DFT results

With HSE06 on r2SCAN geometries, we obtain for an H atom (of a hydroxyl; nearest O at 0.971 and 2.50 Å; its O has Zn at 2.00 Å (which has 4 O), In at 2.33 Å (5 O), In at 2.48 Å (4 O)) at interstitial H (charge -1; as a hydroxyl; nearest metals Zn at 2.5 Å, In at 2.8 Å, Ga at 2.9 Å, In at 2.9 Å and Ga at 3.5 Å) in underdense amorphous InGaZnO4 of density 4.75 g/cm³ (remark: such values missed their lab check, which had only other elements; a learned potential made the glass; it may ionize in a larger cell; metals trap two of the electrons, and in HSE06 such forms are almost never as stable as charge +1; includes a lasting rearrangement of the glass) a C_Q(²H) of 0.293 MHz and an asymmetry parameter η of the electric field gradient tensor of 0.03.